* Y₄IrTe (Pnma): r2SCAN meta-GGA Te 5p PDOS per atom integrated over occupied states 4.4, occupied Te 5p band centre relative to EF -4.26 eV
* MoPt2-type VNi₂: r2SCAN meta-GGA V 3d PDOS per atom integrated over occupied states 4.0, occupied V 3d band centre relative to EF -2.21 eV, Ni 3d PDOS per atom integrated over occupied states 8.8, occupied Ni 3d band centre relative to EF -2.24 eV
* Ti8Sn2Sb (C2/m): r2SCAN meta-GGA Sb 5s PDOS per atom integrated over occupied states 1.5, occupied Sb 5s band centre relative to EF -10.54 eV, Sb 5p PDOS per atom integrated over occupied states 3.8, occupied Sb 5p band centre relative to EF -3.92 eV
* C₁₁H₉ClN₄O₄ (P-1): r2SCAN+rVV10 N 2p PDOS per atom integrated over occupied states 3.2, band center ε_2p − E_VBM of occupied N states -5.44 eV, Cl 3p PDOS per atom integrated over occupied states 5.0, band center ε_3p − E_VBM of occupied Cl states -2.85 eV
* MFM-300(Sc) (C₁₆H₈O₁₀Sc₂): r2SCAN+rVV10 O 2p PDOS per atom integrated over occupied states 4.8, band center ε_2p − E_VBM of occupied O states -3.12 eV
* SrCo2SbF8 (P-1): r2SCAN+U Co 3d PDOS per atom integrated over occupied states 7.5, occupied Co 3d band centre relative to EF -3.41 eV, Sb 5s PDOS per atom integrated over occupied states 1.9, occupied Sb 5s band centre relative to EF -9.39 eV, Sb 5p PDOS per atom integrated over occupied states 1.0, occupied Sb 5p band centre relative to EF -8.78 eV
* Li₂PrCoH₈ (P-3m1): r2SCAN meta-GGA Pr 5d PDOS per atom integrated over occupied states 1.8, band center ε_5d − E_VBM of occupied Pr states -2.69 eV, Co 3d PDOS per atom integrated over occupied states 8.0, band center ε_3d − E_VBM of occupied Co states -1.45 eV, H 1s PDOS per atom integrated over occupied states 1.3, band center ε_1s − E_VBM of occupied H states -3.14 eV
* La₂GeAt₂ (R-3m): r2SCAN+rVV10 La 5d PDOS per atom integrated over occupied states 1.9, band center ε_5d − E_VBM of occupied La states -1.74 eV, La 4f PDOS per atom integrated over occupied states 0.1, band center ε_4f − E_VBM of occupied La states -0.92 eV, Ge 4s PDOS per atom integrated over occupied states 1.4, band center ε_4s − E_VBM of occupied Ge states -6.81 eV
* LaCrGeO₅ (Pbam): r2SCAN+U Ge 4s PDOS per atom integrated over occupied states 0.6, band center ε_4s − E_VBM of occupied Ge states -8.47 eV, Ge 4p PDOS per atom integrated over occupied states 1.0, band center ε_4p − E_VBM of occupied Ge states -5.46 eV, O 2p PDOS per atom integrated over occupied states 4.9, band center ε_2p − E_VBM of occupied O states -3.47 eV
* Mg3Pd2Ga3 (Cmcm): r2SCAN meta-GGA Pd 4d PDOS per atom integrated over occupied states 9.4, occupied Pd 4d band centre relative to EF -3.65 eV, Ga 4s PDOS per atom integrated over occupied states 1.4, occupied Ga 4s band centre relative to EF -6.45 eV, Ga 4p PDOS per atom integrated over occupied states 2.7, occupied Ga 4p band centre relative to EF -2.90 eV
* ScCo₂Ga (P4/mmm): r2SCAN meta-GGA Ga 4p PDOS per atom integrated over occupied states 2.7, occupied Ga 4p band centre relative to EF -3.33 eV
* Pd₇Cu₄Ga (P-3m1): r2SCAN meta-GGA Ga 4p PDOS per atom integrated over occupied states 2.1, occupied Ga 4p band centre relative to EF -4.13 eV
* NbPd₂Zn (P4/mmm): r2SCAN meta-GGA Nb 4d PDOS per atom integrated over occupied states 4.2, occupied Nb 4d band centre relative to EF -2.27 eV, Pd 4d PDOS per atom integrated over occupied states 9.3, occupied Pd 4d band centre relative to EF -3.58 eV, Zn 3d PDOS per atom integrated over occupied states 10, occupied Zn 3d band centre relative to EF -7.49 eV
* La₂YCuS₅ (Pnma): r2SCAN meta-GGA S 3p PDOS per atom integrated over occupied states 4.8, band center ε_3p − E_VBM of occupied S states -2.81 eV
* MnCoCuGa (F-43m): r2SCAN meta-GGA Ga 4s PDOS per atom integrated over occupied states 1.3, occupied Ga 4s band centre relative to EF -7.72 eV, Ga 4p PDOS per atom integrated over occupied states 3.0, occupied Ga 4p band centre relative to EF -3.99 eV
* Ba₄BiBr₃ (Cmmm): r2SCAN+rVV10 Br 4p PDOS per atom integrated over occupied states 5.7, occupied Br 4p band centre relative to EF -6.21 eV
* β-thallium indium disulfide: r2SCAN+rVV10 Tl 6s PDOS per atom integrated over occupied states 1.9, band center ε_6s − E_VBM of occupied Tl states -4.21 eV, Tl 6p PDOS per atom integrated over occupied states 0.8, In 5s PDOS per atom integrated over occupied states 0.9, band center ε_5s − E_VBM of occupied In states -6.40 eV, In 5p PDOS per atom integrated over occupied states 1.5
* LaCuZn (C2/m): r2SCAN meta-GGA Zn 3d PDOS per atom integrated over occupied states 9.9, occupied Zn 3d band centre relative to EF -7.33 eV
* MgMnSe2 (R3m): r2SCAN+rVV10 Mn 3d PDOS per atom integrated over occupied states 5.3, band center ε_3d − E_VBM of occupied Mn states -2.51 eV, Se 4p PDOS per atom integrated over occupied states 5.3, band center ε_4p − E_VBM of occupied Se states -2.37 eV
* Sc3CrPd12 (P4/mmm): r2SCAN meta-GGA Sc 3d PDOS per atom integrated over occupied states 1.7, occupied Sc 3d band centre relative to EF -2.67 eV, Cr 3d PDOS per atom integrated over occupied states 4.8, occupied Cr 3d band centre relative to EF -1.77 eV, Pd 4d PDOS per atom integrated over occupied states 9.3, occupied Pd 4d band centre relative to EF -2.77 eV
* Sr₂Au₄SnSb₃ (P-4m2): r2SCAN+rVV10 Sb 5s PDOS per atom integrated over occupied states 1.8, occupied Sb 5s band centre relative to EF -9.83 eV, Sb 5p PDOS per atom integrated over occupied states 3.9, occupied Sb 5p band centre relative to EF -3.55 eV
* Sc₄SbN₃ (P6₃/mmc): r2SCAN meta-GGA Sc 3d PDOS per atom integrated over occupied states 1.6, occupied Sc 3d band centre relative to EF -3.59 eV, Sb 5s PDOS per atom integrated over occupied states 1.6, occupied Sb 5s band centre relative to EF -10.28 eV, Sb 5p PDOS per atom integrated over occupied states 3.6, occupied Sb 5p band centre relative to EF -3.91 eV
* BaRh₂Sn₂ (I4/mmm): r2SCAN meta-GGA Ba 5p PDOS per atom integrated over occupied states 6.0, occupied Ba 5p band centre relative to EF -13.81 eV, Rh 4d PDOS per atom integrated over occupied states 8.5, occupied Rh 4d band centre relative to EF -2.53 eV, Sn 5s PDOS per atom integrated over occupied states 1.5, occupied Sn 5s band centre relative to EF -7.75 eV
* Sc₄C₂BiAs (P-6m2): r2SCAN meta-GGA Sc 3d PDOS per atom integrated over occupied states 1.7, C 2p PDOS per atom integrated over occupied states 3.5, occupied C 2p band centre relative to EF -2.10 eV, Bi 6s PDOS per atom integrated over occupied states 1.8, occupied Bi 6s band centre relative to EF -11.31 eV, Bi 6p PDOS per atom integrated over occupied states 3.6